[DFT (r2SCAN)] tetragonal NbB₂ (niobium diboride) (I4₁/amd, no. 141): unscreened plasma energy ħω_pl = 8.2 eV, vF,rms = 0.85 ×10⁶ m/s, electron–phonon coupling-weighted log-average phonon energy ħω_log = 35 meV, coupling-weighted RMS phonon energy = 47 meV, λ⟨ω²⟩ = 1500 meV², median phonon energy weighted by α²F(ω)/ω = 26 meV
[PBEsol + SOC] ε-HfH2 (I4/mmm): unscreened plasma energy ħω_pl = 3.5 eV, vF,rms = 0.53 ×10⁶ m/s, DOS at EF summed over both spin channels = 0.14 per eV per atom, electron-phonon coupling strength = 0.19, transport EPC parameter = 0.20, median phonon energy weighted by α_tr²F(ω)/ω = 14 meV
[PBEsol + SOC] cubic strontium platinum silicide (SrPtSi) (P2₁3, no. 198): unscreened plasma energy ħω_pl = 2.5 eV, vF,rms = 0.54 ×10⁶ m/s, electron–phonon coupling-weighted log-average phonon energy ħω_log = 15 meV, coupling-weighted RMS phonon energy = 23 meV, λ⟨ω²⟩ = 89 meV², median phonon energy weighted by α²F(ω)/ω = 14 meV
[DFT (PBEsol)] Heusler Co₂MnGe: ħω_p (majority spin) = 4.6 eV, N(EF) for majority spin = 0.31 per eV per atom, e–ph coupling parameter λ_maj of majority-spin electrons = 0.21, transport e-ph coupling strength of majority-spin electrons = 0.21